Simulation summary

Within r2SCAN+rVV10, the nonpolar Pbcn phase of Hf0.5Zr0.5O2 with 12.5% cation-site Ta and 6.25% anion-site N substitution (stress-free, one quasi-random Hf14Zr14Ta4O60N4 cell) (remark: not checked against measurements) is found to have an energy relative to the polar o-phase (Pca2_1) of 70.8 meV per formula unit.
Within HSE06 on r2SCAN+rVV10 geometries, monoclinic (P21/c) Hf0.5Zr0.5O2 with Y on 9.38% of the cation sites and V on 9.38% of the cation sites (stress-free, one quasi-random Hf13Zr13Y3V3O64 cell) (remark: not checked against measurements; the polar phase is strongly distorted) is found to have an energy relative to the polar o-phase (Pca2_1) of -27.6 meV per formula unit.
Within HSE06 on r2SCAN+rVV10 geometries, antipolar o-Hf0.5Zr0.5O2 (Pbca) doped with 6.25 cat.% La and with H on 3.12% of the anion sites (stress-free, one quasi-random Hf15Zr15La2O62H2 cell) (remark: not checked against measurements) is found to have an energy relative to the polar o-phase (Pca2_1) of -3.9 meV per formula unit.
Within DFT (PBEsol), monoclinic (P21/c) ZrO2 with Y on 12.5% of the cation sites, Ge on 6.25% of the cation sites and compensating vacancies on 3.12% of the O sites (stress-free, one quasi-random Zr26Y4Ge2O62 cell) (remark: not checked against measurements; the polar phase is strongly distorted) is found to have an energy relative to the polar o-phase (Pca2_1) of -14.6 meV per formula unit.
Hf0.5Zr0.5O2 with the monoclinic P21/c structure and dual cation substitution by Y (6.25%) and P (6.25%) (stress-free, one quasi-random Hf14Zr14Y2P2O64 cell) was studied in DFT-LDA (remark: not checked against measurements), where its energy relative to the polar o-phase (Pca2_1) equals -40.4 meV per formula unit.
t-phase Hf0.5Zr0.5O2 (space group P42/nmc) with 12.5 cation% La and 6.25 cation% Mo (stress-free, one quasi-random Hf13Zr13La4Mo2O64 cell) was studied in DFT-LDA (remark: the same calculation in r2SCAN+rVV10 missed its lab check; the tetragonal cell is distorted, and is tetragonal only on average), where its energy relative to the polar o-phase (Pca2_1) equals -29.3 meV per formula unit.
Within HSE06 on r2SCAN+rVV10 geometries, the P21/c polymorph of HfO2 with an overall cation-site Y occupancy of 12.5%, a compensating O-site vacancy fraction of 3.12% and the dopants ordered to fill contiguous cation planes one at a time, perpendicular to the polar polymorph's c axis (stress-free, Hf28Y4O62 cell) (remark: not checked against measurements; a more distorted form of the stress-free polar phase is lower) is found to have an energy relative to the polar o-phase (Pca2_1) of -44.9 meV per formula unit.
C-doped antipolar Pbca Hf0.5Zr0.5O2 (3.12% of anion sites) with charge-compensating vacancies on 3.12% of the O sites (stress-free, one quasi-random Hf16Zr16C2O60 cell) was studied in DFT-LDA (remark: not checked against measurements), where its energy relative to the polar o-phase (Pca2_1) equals -6.5 meV per formula unit.
Within DFT (PBEsol), monoclinic (P21/c) HfO2 with N on 1.56% of the anion sites and F on 1.56% of the anion sites (stress-free, Hf32O62NF cell) (remark: not checked against measurements) is found to have an energy relative to the polar o-phase (Pca2_1) of -63.8 meV per formula unit.
monoclinic (P21/c) HfO2 with Y on 3.12% of the cation sites and V on 3.12% of the cation sites (stress-free, one quasi-random Hf30YVO64 cell) was studied in DFT (PBEsol) (remark: not checked against measurements), where its energy relative to the polar o-phase (Pca2_1) equals -54.4 meV per formula unit.
Within DFT (r2SCAN), non-polar orthorhombic (Pbcn) Hf0.5Zr0.5O2 with Se on 1.56% of the anion sites (stress-free, one quasi-random Hf16Zr16O63Se cell) (remark: not checked against measurements) is found to have an energy relative to the polar o-phase (Pca2_1) of 21.0 meV per formula unit.
Within DFT (PBEsol), non-polar orthorhombic (Pbcn) Hf0.5Zr0.5O2 with N on 1.56% of the anion sites and F on 1.56% of the anion sites (stress-free, one quasi-random Hf16Zr16O62NF cell) (remark: not checked against measurements) is found to have an energy relative to the polar o-phase (Pca2_1) of 93.2 meV per formula unit.
Y,H-codoped t-Hf0.5Zr0.5O2 (P42/nmc) with 3.12% Y on the cation sublattice and 1.56% H on the anion sublattice (stress-free, one quasi-random Zr16Hf15YO63H cell) was studied in DFT-LDA (remark: the same calculation in r2SCAN+rVV10 missed its lab check), where its energy relative to the polar o-phase (Pca2_1) equals 33.3 meV per formula unit.
the tetragonal phase of HfO2 (space group P42/nmc) with N and F substituted on 3.12% and 3.12% of the anion sites, respectively (stress-free, Hf32O60N2F2 cell) was studied in DFT (r2SCAN) (remark: the same calculation in r2SCAN+rVV10 missed its lab check; the tetragonal cell is distorted, and is tetragonal only on average), where its energy relative to the polar o-phase (Pca2_1) equals 65.5 meV per formula unit.
non-polar orthorhombic (Pbcn) HfO2 with Sc on 3.12% of the cation sites and H on 1.56% of the anion sites (stress-free, one quasi-random Hf31ScO63H cell) was studied in HSE06 on r2SCAN+rVV10 geometries (remark: not checked against measurements), where its energy relative to the polar o-phase (Pca2_1) equals 4.3 meV per formula unit.
ZrO2 with the monoclinic P21/c structure and dual cation substitution by Sr (3.12%) and Nb (6.25%) (stress-free, one quasi-random Zr29Nb2SrO64 cell) was studied in DFT-LDA (remark: not checked against measurements), where its energy relative to the polar o-phase (Pca2_1) equals -33.9 meV per formula unit.
the tetragonal P42/nmc phase of Hf0.5Zr0.5O2 with La (6.25% of cation sites) and Ce (3.12% of cation sites), charge-balanced by vacancies on 1.56% of the O sublattice (stress-free, one quasi-random Zr15Hf14La2CeO63 cell) was studied in r2SCAN+rVV10 (remark: this method missed its lab check), where its energy relative to the polar o-phase (Pca2_1) equals 14.6 meV per formula unit.
Within DFT-LDA, antipolar o-Hf0.5Zr0.5O2 (Pbca) doped with 6.25 cat.% Al and with H on 3.12% of the anion sites (stress-free, one quasi-random Hf15Zr15Al2O62H2 cell) (remark: not checked against measurements) is found to have an energy relative to the polar o-phase (Pca2_1) of -5.6 meV per formula unit.
Within r2SCAN+rVV10, Tb-doped m-Hf0.5Zr0.5O2 (P21/c), 12.5 cat% Tb, with 3.12% compensating O vacancies (stress-free, one quasi-random Hf14Zr14Tb4O62 cell) (remark: not checked against measurements) is found to have an energy relative to the polar o-phase (Pca2_1) of -12.4 meV per formula unit.
t-phase Hf0.5Zr0.5O2 (space group P42/nmc) with 3.12 cation% Ge and 3.12 cation% Ti (stress-free, one quasi-random Hf15Zr15GeTiO64 cell) was studied in HSE06 on r2SCAN+rVV10 geometries (remark: the same calculation in r2SCAN+rVV10 missed its lab check), where its energy relative to the polar o-phase (Pca2_1) equals 17.5 meV per formula unit.
Within HSE06 on r2SCAN+rVV10 geometries, Tm:ZrO2 in the antipolar Pbca phase, 12.5 cation% Tm, with compensating V_O on 3.12% of O sites (stress-free, one quasi-random Zr28Tm4O62 cell) (remark: not checked against measurements) is found to have an energy relative to the polar o-phase (Pca2_1) of -7.0 meV per formula unit.
Within DFT-LDA, antipolar orthorhombic (Pbca) ZrO2 with Sr on 3.12% of the cation sites, compensating vacancies on 1.56% of the O sites and uncompensated vacancies on 3.12% of the O sites (stress-free, one quasi-random Zr31SrO61 cell) (remark: not checked against measurements) is found to have an energy relative to the polar o-phase (Pca2_1) of -11.9 meV per formula unit.
Within r2SCAN+rVV10, Sc-doped m-Hf0.25Zr0.75O2 (P21/c), 6.25 cat% Sc, with 1.56% compensating O vacancies (stress-free, one quasi-random Zr23Hf7Sc2O63 cell) (remark: not checked against measurements) is found to have an energy relative to the polar o-phase (Pca2_1) of -37.9 meV per formula unit.
Sc:Hf0.75Zr0.25O2 in the antipolar Pbca phase, 6.25 cation% Sc, with compensating V_O on 1.56% of O sites (stress-free, one quasi-random Hf23Zr7Sc2O63 cell) was studied in DFT-LDA (remark: not checked against measurements), where its energy relative to the polar o-phase (Pca2_1) equals -15.0 meV per formula unit.